{"formula": "TaTi3Si3Ge", "sg": "Pmm2", "xc": "PBEsol", "mean atomic volume [A^3/atom]": 14.8}